First-principles data

## SrInRhO4 (space group Pmc2_1, #26)
r2SCAN results
cell volume per atom: 12.4 A^3/atom

## Mg4(BH4)(BO3)2F (space group P2, #3)
r2SCAN+rVV10 results
density ρ: 1.72 g/cc
energy relative to the most stable decomposition products: 84 meV/atom
cohesive energy (E_coh): 5.08 eV/atom

## FeNiB (space group Fmmm, #69)
r2SCAN results
density ρ: 7.83 g/cc
energy relative to the most stable decomposition products: 55 meV/atom
cohesive energy (E_coh): 5.38 eV/atom
Fermi-level density of states: 0.56 per eV per atom

## PtAlCrSe4 (space group P2/m)
r2SCAN+rVV10 results
remark: the magnetic order is undecided
magnetic moment per atom: 0.00 μ_B/atom